Simulation summary

We ran ωB97M-V/SMD//B3LYP-D4 on the cleavage of the Ge–Ge bond in the Ge cluster model Ge(OH)$_{3}$-GeH$_{3}$ by aqueous HF$_{2}$⁻ (3 further explicit waters, etchant at 1 mol/L, an alternative to the lowest path found, associative path) (remark: this method missed its lab check; ωB97M-V's barriers for Ge and SiGe are far above those from measured etch rates) and found that its maximum Gibbs energy rise from the reactants or any minimum to a later transition state at 25 °C is 139.1 kJ/mol.
We ran ωB97M-V without VV10//ωB97X-D3(BJ) on gaseous GaOI (name: iodooxogallium) (remark: not checked against measurements) and found that its mean electronic polarisability at zero frequency is 9.75 Å³.
We ran rev-vdW-DF2//r²SCAN+rVV10 on the reaction O-H* + TaCl5 → O-TaCl4* + HCl on methyl-terminated amorphous SiO$_{2}$ with residual OH (2.8 Si-CH$_{3}$ and 1.4 OH per nm²), a model of SiOCH (1.45 nm² cell) (remark: not checked against measurements; one patch of a glass that a learned potential made; the slab may have a lower form) and found that its reaction energy from the separated reactants to the adsorbed products is -0.47 eV, its ΔE$_{r}$ for non-interacting reactants going to non-interacting products is -0.32 eV and its E$_{des}$ of the gaseous product is 0.15 eV.
We ran scalar-relativistic ωB97M-V on a single gas-phase pair of neutral Zn and Sb atoms (lowest electronic state found, relative to the separate atoms) (remark: not checked against measurements) and found that its pair interaction energy at an interatomic distance of 0.3 Å is 9372.1 eV, its pair interaction energy at an interatomic distance of 0.35 Å is 6291.2 eV, its pair interaction energy at an interatomic distance of 0.4 Å is 4424.3 eV, its pair interaction energy at an interatomic distance of 0.45 Å is 3152.4 eV, its pair interaction energy at an interatomic distance of 0.5 Å is 2243.0 eV and its pair interaction energy at an interatomic distance of 0.6 Å is 1217.0 eV.
We ran r²SCAN on an O atom (bonded to 1 Ga and 3 Zn; 2.67 Å from the defect) at an O vacancy holding one H (charge -1; as H on metal; the missing O was bonded to 1 Ga and 2 Zn; nearest metals Ga at 1.5 Å, Zn at 1.7 Å, Zn at 1.8 Å, Zn at 2.7 Å and Ga at 3.3 Å) in In-Ga-Zn oxide (amorphous, 1:3:6 metal atomic ratio) (remark: not checked against measurements; a learned potential made the glass; metals trap two of the electrons, and in HSE06 such forms are almost never as stable as charge +1; without the cell's charged background, about 0.2 eV higher per unit of positive charge; with the core hole its sign may differ) and found that its initial-state ΔBE(O 1s) vs. the O mean in the defect-free film is -0.11 eV and its initial-state ΔBE(O 1s) vs. the same atom without the defect is -0.35 eV.
When the gas-phase reaction HfCl3(OiPr) → HfCl3 + OiPr is calculated with r²SCAN-D4//PBE0-D3(BJ) (remark: not checked against measurements), the bond dissociation enthalpy at 298 K is 502.9 kJ/mol.
When a free-standing HfO$_{2}$ slab (parent phase: polar orthorhombic Pca21, orientation: (110), cation layers: 8) (polar axis c, with 1 × (O replaced by NH) on each face per 36 Å² cell) is calculated with r²SCAN+rVV10 (remark: not checked against measurements), the surface stress σ$_{s}$ parallel to the 5.04 Å side of the cell (+ tensile, − compressive) is -3.10 N/m, the tension-positive surface stress at right angles to the cell's 5.04 Å side is 0.45 N/m and the magnitude of the surface shear stress along the 5.04 Å cell edge is 0.02 N/m.
When gas-phase elimination of an atomic oxygen anion from SeOF$_{3}$⁻ to leave SeF$_{3}$ is calculated with ωB97M-V//ωB97X-D3(BJ) (remark: not checked against measurements), the E$_{diss}$ at 0 K is 6.25 eV.
We ran PBEsol on r²SCAN+rVV10 geometries on BaTiO$_{3}$ crystallized in a perovskite lattice ((001) film clamped to the lattice of SrMoO3, space group Cm, pseudocubic axes a ≤ b) (remark: not checked against measurements) and found that its site-averaged aa component of the O Born effective charge tensor is -3.15 e, its bb component of the Born effective charge tensor averaged over O sites is -3.15 e and its average c-axis Born charge of oxygen is -2.81 e.
When a single gas-phase pair of neutral Ca and Sr atoms (lowest electronic state found, classical scattering by the repulsive part of the potential, Sr striking Ca at rest, by laboratory energy) is calculated with scalar-relativistic r²SCAN (remark: not checked against measurements), the nuclear stopping cross-section S$_{n}$(E) at E = 319 eV is 610 eV Å², the nuclear stopping cross-section S$_{n}$(E) at E = 956 eV is 1060 eV Å², the nuclear stopping cross-section S$_{n}$(E) at E = 3186 eV is 1730 eV Å² and the nuclear stopping cross-section S$_{n}$(E) at E = 9559 eV is 2490 eV Å².
We ran rev-vdW-DF2 on the reaction Ir(CH3C(O)CHC(CH2)O)(acac)* → Ir(acac)* + CH3C(O)CHC(CH2)O* on Si-terminated IrSi(011) (axes b < a < c) (acac: acetylacetonate) (remark: this method missed its lab check; the barrier may be too low, as DFT didn't follow the whole path; the barrier may be far too high, as the path may not begin at the reactant's lowest pose) and found that its activation barrier relative to the adsorbed reactant is 1.02 eV.
We ran r²SCAN+rVV10 on α-PbO$_{2}$-like TiO$_{2}$ with 1 Ti → Mg and 1 O vacancy per 8-formula-unit cell (lowest arrangement found, stress-free, space group P1) (remark: not checked against measurements; the α-PbO2-type cell's phonons weren't tested) and found that its smallest unit cell dimension is 4.557 Å, its length of the intermediate cell axis is 4.953 Å, its length of the longest cell axis is 5.508 Å, its volume per formula unit is 31.06 Å³ and its max. displacement from ideal site is 0.40 Å.
We ran r²SCAN+rVV10 on ZrCl$_{4}$ over Ru(0001) partly covered by a (2×2) O adlayer of one-quarter monolayer in hcp threefold hollows (coverage 0.99 per nm², intact) and found that its adsorbate charge state from Bader charge analysis (net charge, electron gain negative) is -0.04 e and its ΔΦ$_{ads}$ is 0.17 eV.
We ran r²SCAN on an O atom (neighbours Ga at 1.81 Å (which has 4 O), Ga at 1.85 Å (3 O), Ga at 1.92 Å (5 O); 3.21 Å from the defect) at an O vacancy (charge +1; the missing O was bonded to 2 Ga and 2 Zn; nearest metals Ga at 1.7 Å, Zn at 2.0 Å, Ga at 2.5 Å, Zn at 2.7 Å and Zn at 2.9 Å) in non-crystalline Ga-Zn oxide of metal composition Ga:Zn = 1:1 (remark: a learned potential made the glass; this form is never the stable one in HSE06) and found that its integrated s spin density within the atom's PAW sphere is 0.003 electrons and its p contribution to the atom's net spin in its projector augmented-wave (PAW) sphere is 0.044 electrons.
We ran ωB97M-V//ωB97X-D3(BJ) on the gas-phase dissociative ionization e⁻ + GaH2(NMe3) → GaH(NMe3)⁺ + H + 2 e⁻ (remark: not checked against measurements) and found that its thermodynamic threshold (T = 0 K) is 8.65 eV.
We ran r²SCAN+rVV10 on lanthanum and tungsten co-doped tetragonal-phase HfO$_{2}$ (P42/nmc), at 12.5% and 6.25% of cation sites, respectively (stress-free, one quasi-random Hf26La4W2O64 cell) (remark: the tetragonal cell is distorted, and is tetragonal only on average) and found that its mean Born effective charge on La atoms is 4.28 e, its mean Born effective charge on Hf atoms is 5.25 e, its mean Born effective charge on W atoms is 6.59 e and its mean Born effective charge on O atoms is -2.61 e.
We ran PBE0-D3(BJ) on the gas-phase reaction SiF3(OSiH3) → SiF2(OSiH3) + F and found that its d$_{reactant}$(Si-F), leaving ligand is 1.570 Å, its Wiberg-Mayer bond order to the leaving group (total) is 0.68, its inverse compliance constant of the breaking bond is 592 N/m, its q$_{Bader}$(LG), reactant (LG = leaving group) is -0.84 e and its vertical electronic dissociation energy (unrelaxed fragments) is 668 kJ/mol.
When (Zn, Si)-codoped w-AlN with Zn on 25% and Si on 25% of cation sites (stress-free, one quasi-random Al24Zn12Si12N48 cell, uniform polarization reversal through the layered hexagonal structure) is calculated with LDA (remark: the same calculation in r2SCAN+rVV10 missed its lab check; real films switch at far lower fields), the intrinsic coercive field from the maximum slope of the switching path, forward is 42.1 MV/cm and the intrinsic switching field from the maximum slope of the energy path, backward is 40.3 MV/cm.
When a single O atom inserted into amorphous TaC (in one cell, at the highest saddle of the easiest endless path, with nearby atoms Ta 1.89, Ta 2.03, C 2.30 Å away) is calculated with r²SCAN (remark: a learned potential made the glass; no mode is imaginary here, as the unstable one also moves the host), the lowest of the three O vibrational frequencies with host atoms fixed is 169 cm-1, the second-highest of the three vibrational frequencies of O in the frozen host is 404 cm-1 and the highest of the three normal-mode frequencies of oxygen in a rigid host is 701 cm-1.
We ran r²SCAN ΔSCF on r²SCAN+rVV10 geometries on an S atom (bonded to 2 Ni and 2 Al of the surface) of adsorbed atomic S on clean NiAl(110) slab (coverage 1.08 per nm²) (remark: its lab check passed, but had no case like this) and found that its S 2p3/2 core-level binding energy relative to E$_{F}$ (calibrated against one experimental peak) is 161.43 eV.
We ran PBEsol on HSE06 geometries on Ni$_{\mathrm{i}}$ in 4H-silicon carbide (4H polytype, charge +2, spin 1, about C3v symmetry, nucleus: C with 4 Si at 1.88 to 1.90 Å, 5.0 Å from the atom with the most spin, mean of 6 alike) and found that its isotropic ¹³C hyperfine coupling constant is 1.74 MHz, its b(¹³C) (where A∥ = a + 2b) is 0.38 MHz and its site spin magnetisation (Voronoi-cell integration) is 0.006 electrons.
When RhCl(CO)$_{2}$* → RhCl(CO)* + CO* on Rh(111) precovered with 6.0 O atoms/nm² (1.01 nm² cell) is calculated with harmonic transition-state theory on RPBE//rev-vdW-DF2 (remark: the barrier may be too high, as the path starts above the reactants' lowest state; may be too fast, as any rise to the separated fragments isn't counted), the log10 k$_{f}$(200 °C) in s⁻¹ is 5.9, the log10 k$_{f}$(300 °C) in s⁻¹ is 7.1, the log10 k$_{f}$(400 °C) in s⁻¹ is 7.9 and the log10 of the reactive sticking coefficient at 300 °C, neglecting site blocking by the layer is -2.6.
We ran rev-vdW-DF2 on the reaction IrH* → Ir* + H* on Ir(111) and found that its Ir-H separation at the saddle point for the dissociating bond is 2.80 Å, its imaginary frequency of the transition state (magnitude, rigid slab) is 110 cm-1, its q$_{ads}$(TS), net Bader charge is -0.09 e and its ΔZPE‡ (forward) is -0.04 eV.
When SiH$_{2}$Cl$_{2}$-adsorbed hydroxylated wurtzite ZnO(0001) slab with 5.6 bridging OH/nm² (coverage 0.92 per nm², intact) is calculated with r²SCAN+rVV10 (remark: not checked against measurements; the slab has an unscreened polarization field; at best metastable, as a reacted form is lower in r2SCAN+rVV10; a bond of the surface opens), the E$_{ads}$ (negative for stable adsorption) is -1.72 eV.